First-principles data

formula & symmetry & system & method & result \\
\hline
Nb2AlC MAX phase & P63/mmc & +2.4% uniaxial strain along [0001] & PET-OMAD-S (machine-learned potential) & volume 14 Å^3/atom \\
MoP3TaW & P-6 & - & DFT-PBEsol & C33 489.9 GPa; C44 202.8 GPa; directionally averaged bare plasma frequency 3.692 eV; Drude ħω_p (ab-plane component) 3.493 eV; free-carrier plasma energy in the c direction 4.062 eV; direction-averaged ρλ 19.00 10⁻¹⁶ Ω m² \\